Crystal; Symmetry; Case; Theory; Remark; Calculated maximum bandgap in the neighbourhood of the Fermi energy [eV]; Calculated gap between the highest occupied and lowest unoccupied levels [eV]; experimental value
LaB3O6; C2/c; In substituting for B (3-fold site), 1 in 12; HISS; doubtful: the cell isn't fully relaxed; 7.053; 7.053; -
triclinic CsPH; P1; Rb_Cs defect (10-fold site), 1 in 12; r2SCAN+D4; -; 2.191; 2.191; -
Bi4Sb2Se3Te6; P3m1; neutral Bi vacancy (site 1 of 4), 45-atom cell; DD-RSH-CAM; -; 0.339; 0.000; -
HfGeN2O; Cm; Sb substituting for N (next to 2 Ge and 1 Hf), 1 in 14; DFT-HSE06; -; 2.748; 2.748; -
Rb2KAs; P63/mmc; -; DFT-HSE06; -; 0.510; 0.510; -
monoclinic ordered Sn₀.₂₅Ge₀.₇₅O₂; P2/m; -; DFT-HSE06; -; 3.268; 3.268; -
chalcopyrite zinc tin diarsenide; -; -; revPBE0; -; 1.334; 1.334; band gap 0.7 eV
rhombohedral RhCo₃Sb₁₂; R3̄; -; r2SCAN+rVV10; -; 0.248; 0.248; -